{"compound": "HfO8Si2Sn", "space_group": "P2", "method": "DFT (r2SCAN)", "cell volume per atom [Å³ per atom]": 10.9}